Computed values

When a neutral vacancy on the O sublattice in double perovskite Ba2NiMoO6 (O-rich) is calculated with r²SCAN+U, the energy of formation is 4.8 eV.

We ran DD-RSH-CAM on the H interstitial in rubidium platinum sulfide Rb2Pt3S4 (space group Fmmm) and found that its transition level ε(0/+1) measured from the VBM is 2.00 eV, its transition level ε(0/+1) measured down from the CBM is 1.04 eV, its transition level ε(-1/0) measured from the VBM is 2.72 eV and its transition level ε(-1/0) measured down from the CBM is 0.32 eV.

When a vacancy on the Ti sublattice in copper indium titanium telluride Cu3InTiTe4 (space group P21/m) (in the growth environment that most promotes this defect) is calculated with r²SCAN+rVV10 with HSE06 band edges (remark: further charges may be stable; By its imaginary polar vibration the perfect crystal would distort at 0 K, and these numbers are for the undistorted form), the formation energy for EF in the middle of the band gap is 1.26 eV.

When interstitial Ge in SnGeS3 (space group P21/c) (in the growth that favours it most) is calculated with r²SCAN+rVV10 with HSE06 band edges (remark: further charges may be stable), the defect formation energy of the +2 charge state for EF at the valence band edge is -0.72 eV, the defect formation energy of the +1 charge state for EF at the valence band edge is 0.75 eV and the defect formation energy of the 0 charge state for EF at the valence band edge is 1.70 eV.

We ran r²SCAN+rVV10 on a self-localized hole in AgGaTeSe (space group Cc) (remark: no self-trapped carrier was found) and found that its self-trapping energy is 0.00 eV.

When the (0001) face of La2O2(CN2) (space group P-3m1) (top layer O, then La, from the bulk band edges) is calculated with DFT-r2SCAN, the E_vac − E_CBM is 1.4 eV.

We ran r²SCAN with HSE06 band edges on a substitutional La impurity at the Sr site in ordered Sr0.2Ca0.8O (space group C2/m) (in the growth environment that most promotes this defect) (remark: further charges may be stable) and found that its formation energy for EF in the middle of the band gap is -1.36 eV.

When a pair made of a substitutional Sr impurity at the Hf site and a substitutional Ta impurity at the Hf site in hafnium oxide HfO2 (space group Pca21) is calculated with DFT-r2SCAN (remark: the host may rearrange around Sr_Hf–Ta_Hf(+1)), the binding energy of the complex (positive = bound) for Sr_{Hf}^{×} + Ta_{Hf}^{•} → (Sr_{Hf}–Ta_{Hf})^{•} is 0.26 eV.

When a substitutional Li impurity at the Ca site in calcium actinium silver telluride CaAcAgTe3 (space group P21/m) (in the growth environment that most promotes this defect) is calculated with r²SCAN+rVV10 with HSE06 band edges, the formation energy for EF in the middle of the band gap is 0.29 eV.

When Mo migration by the interstitial mechanism in BN (space group P63/mmc) (hexagonal, charge +2, unpaired electrons: 2) is calculated with DFT-r2SCAN, the E_mig within the (0 0 1) plane is 1.72 eV.

When Cu_{i} migration in zinc sulfide ZnS (space group F-43m) (zinc-blende, singly positive) is calculated with DFT-HSE06, the migration barrier in all three dimensions is 0.47 eV.

When O on the F site in BaAl(BO3)F2 (space group P-62c) is calculated with r²SCAN with HSE06 band edges, the zero-phonon line for electron capture in charge state 0 is 5.40 eV, the relaxation energy for electron capture in charge state 0 is 1.64 eV, the mean energy of the phonons coupled to electron capture by a center of charge 0 is 61 meV, the Huang–Rhys factor S (lower bound, electron capture, q = 0) is 26.7, the classical activation energy for non-radiative electron capture by a centre of charge 0 is 2.16 eV and the Eem (radiative e⁻ capture, initial charge 0) is 3.76 eV.

When ordered BeSiAs1.5P0.5 (11-1) (space group C2) (top layer BeSiAsP, then BeAs and, on the other side, top layer SiAs, then BeAs) is calculated with DFT-r2SCAN, the surface energy averaged over both terminations is 1.04 J m-2, the depth of empty surface states below the conduction band minimum is 0.67 eV and the half the trace of the mean surface stress tensor (tensile positive) is 0.7 N/m.

We ran r²SCAN with HSE06 band edges on a substitutional Zr impurity at the Ho site in holmium copper sulfide HoCuS2 (space group Pnma) (remark: further charges may be stable) and found that its ZPL energy for hole capture by the 0 charge state is 1.79 eV, its E_rel (h⁺ capture at q = 0) is 0.25 eV, its average phonon energy ⟨ħω⟩ for hole trapping at a defect of charge 0 is 31 meV, its lower bound to the Huang-Rhys S factor for hole capture at a centre in charge state 0 is 8.0, its classical barrier for nonradiative hole capture in charge state 0 is 2.38 eV and its emission peak energy for radiative hole capture in charge state 0 is 1.54 eV.

We ran r²SCAN with HSE06 band edges on a substitutional Zr impurity at the Y site in yttrium aluminum oxide Y4Al2O9 (space group P21/c) (Wyckoff site 4e at 0.02, 0.1, 0.31, growth conditions giving the lowest defect formation energy) (remark: further charges may be stable) and found that its defect formation energy of the +1 charge state for EF at the valence band edge is -4.01 eV and its defect formation energy of the -1 charge state for EF at the valence band edge is 6.87 eV.

When ordered Cd0.5Zn0.5Te (30-1) (space group Cm) (top layer ZnTe (out of CdZnTe2), then CdZnTe2, from the bulk band edges) is calculated with DFT-HSE06, the ionization energy is 5.7 eV.